Computed values

r2SCAN gives rhombohedral PuY6O12 (space group R-3, no. 148) a mh (∥ ab) of 23 m_e and an effective mass of holes in the c direction of 14 m_e.

r2SCAN gives IrPtCuAl (space group F-43m) a formation enthalpy of -0.6 eV/atom.

HSE06 predicts that triclinic C18H20N2NiO4 (space group P-1, no. 2) has a theoretical electronic band gap of 3.2 eV.

r2SCAN predicts that hexagonal Sn3ZnLa5 (space group P63/mcm, no. 193) has a mean Bader atomic volume of lanthanum of 26.4 Å3, a mean Bader atomic volume of zinc of 26.2 Å3 and a mean Bader atomic volume of tin of 42.0 Å3.

r2SCAN predicts that tetragonal ZnCuS2 (space group P-4m2, no. 115) has a shortest Cu–S distance of 2.26 Å and a shortest Zn–S distance of 2.31 Å.

r2SCAN+U predicts that Li3In3CrCl8 (space group C2/m) has a theoretical electronic band gap of 0.7 eV.

r2SCAN predicts that cubic PtRhSi (space group F-43m, no. 216) has a shortest Pt–Si distance of 2.43 Å and a shortest Rh–Si distance of 2.43 Å.

r2SCAN predicts that monoclinic Co4Ti3As4 (space group Pm, no. 6) has a C46 of -2.0 GPa.

r2SCAN+U+rVV10 gives MnOF2 (space group C2/m) an average Mn Bader charge of 1.65 e, an average O Bader charge of 0.00 e and an average F Bader charge of -0.82 e.

r2SCAN gives tetragonal Al3ZnAg4Sr2 (space group P-4m2, no. 115) a shortest Ag–Al distance of 2.62 Å, a shortest Ag–Zn distance of 2.65 Å and a shortest Sr–Zn distance of 3.47 Å.

r2SCAN gives PdCu6Au (space group P4/mmm) (remark: metallic, and in good metals electrons carry most of the heat) a B/G ratio of 2.78, a longitudinal sound velocity vL of 4.69 km/s, a S-wave velocity VS of 2.31 km/s, a mean sound velocity vm of 2.59 km/s, a T_Debye of 331 K and an amorphous limit of the lattice thermal conductivity of 0.95 W m-1 K-1.

r2SCAN gives tetragonal Al3Zn4AgCa2 (space group P-4m2, no. 115) a position of the reflectivity dip of 510 nm and a reflectivity at the dip of 50 %.

r2SCAN+rVV10 gives Rb2CeTe3 (space group C2/m) an E_above_hull of 63 meV/atom, a cohesive energy Ec of 3.64 eV/atom, a crystal density of 4.72 g/cc and a heat of formation with spin-orbit effects included of -1.396 eV/atom.

HSE06 predicts that RhAsS4 (space group C2/m) has a theoretical minimum direct band gap of 1.67 eV and a theoretical electronic band gap Eg with SOC included of 1.42 eV.

r2SCAN+rVV10 predicts that orthorhombic UCuBa2S5 (space group Cmc21, no. 36) has a theoretical minimum direct band gap of 0.29 eV and a theoretical electronic band gap Eg with SOC included of 0.11 eV.

r2SCAN+SOC gives hexagonal BiSr3N (space group P63/mmc, no. 194) a VB spin splitting of 0.00 meV, a k-linear spin-splitting coefficient of the valence band of 0.00 eV Å, a spin splitting ΔCB of 0.00 meV and a CB spin-splitting coefficient α of 0.00 eV Å.

r2SCAN gives orthorhombic BaTeF6 (space group Fdd2, no. 43) a mean Bader atomic volume of barium of 23.6 Å3, a mean Bader atomic volume of tellurium of 15.5 Å3 and a mean Bader atomic volume of fluorine of 14.9 Å3.

r2SCAN gives Mo6Fe3NiN2 (space group P21) a formation enthalpy of -0.2 eV/atom.

r2SCAN gives Ba2BiO4 (space group P1) a C11 of 124 GPa, a C12 of 68.4 GPa, a C13 of 63.9 GPa, a C22 of 128 GPa, a C23 of 66.0 GPa and a C33 of 164 GPa.

r2SCAN+rVV10 predicts that orthorhombic C12H8Br2CoN4 (space group Pnnm, no. 58) has a valence-band effective DOS at room temperature of 1e+20 cm^-3, a splitting between the top valence band and the next same-spin band of 0.00 eV and an energy distance to the opposite-spin VBM of 0.11 eV.

r2SCAN gives Mg2IrGe (space group P63/mmc) an ωp of 5.10 eV, a √⟨v_F²⟩ of 8.36 ×10⁵ m/s, a ρ·λ of 17.4 ×10⁻¹⁶ Ω m², a ħω_p,min of 1.41 eV, a max. plasma freq. of 6.17 eV and a resistivity × MFP along the best axis of 12.3 ×10⁻¹⁶ Ω m².

r2SCAN predicts that rhombohedral Al4Ir2RhCa (space group R-3m, no. 166) has a theoretical electronic band gap of 0.0 eV.

r2SCAN gives tetragonal AlZn3Ca (space group I4mm, no. 107) a ρλ figure of merit along the worst transport axis of 10.6 ×10⁻¹⁶ Ω m².

r2SCAN gives LaPd4CuSb2 (space group R-3m) a real part of the dielectric function at 633 nm of -3.1 and an imaginary part of the dielectric constant at a wavelength of 633 nm of 13.

HSE06 predicts that BiIrBr6 (space group C2) has a theoretical minimum direct band gap of 2.75 eV, a theoretical electronic band gap Eg with SOC included of 2.13 eV and a theoretical SOC-corrected minimum direct gap of 2.20 eV.

r2SCAN+rVV10 shifted to the HSE06 gap gives monoclinic C5H6OS (space group P21/c, no. 14) an optical absorption edge at 1 μm⁻¹ (direct transitions only) of 4.68 eV, a theoretical absorption threshold measured from the band-gap energy of 0.13 eV, an optical absorption edge at 10 μm⁻¹ (direct transitions only) of 4.73 eV, a direct-transition absorption coefficient α(589 nm) of 0.00 per μm and a limiting efficiency of a 0.5-micrometre-thick solar cell based on the direct absorption spectrum of 0.0 %.

r2SCAN gives monoclinic ZrHfSc2As4 (space group P2/m, no. 10) an average Sc Bader charge of 1.63 e, an average Hf Bader charge of 1.79 e, an average Zr Bader charge of 1.72 e and an average As Bader charge of -1.70 e.

r2SCAN gives tetragonal Sn3CuPd4Ba2 (space group P-4m2, no. 115) an average Ba Bader charge of 1.28 e, an average Pd Bader charge of -0.77 e, an average Cu Bader charge of -0.03 e and an average Sn Bader charge of 0.18 e.

r2SCAN gives Ti2Pt9Ga (space group P4/mmm) an ωp of 2.83 eV, a √⟨v_F²⟩ of 3.58 ×10⁵ m/s, a ρ·λ of 24.2 ×10⁻¹⁶ Ω m², a ħω_p,min of 2.72 eV, a max. plasma freq. of 2.88 eV and a resistivity × MFP along the best axis of 23.3 ×10⁻¹⁶ Ω m².

r2SCAN+rVV10 gives monoclinic KAs2 (space group C2/m, no. 12) a theoretical minimum direct band gap of 0.86 eV.

r2SCAN+U+rVV10 predicts that monoclinic VF3·2H2O (space group P21/c, no. 14) has a shortest O–H distance of 0.98 Å, a shortest H–F distance of 1.63 Å and a shortest V–F distance of 1.90 Å.

r2SCAN predicts that rhombohedral Mo3V3Ge2 (space group R32, no. 155) has a mean atomic volume of 14 Å^3/atom.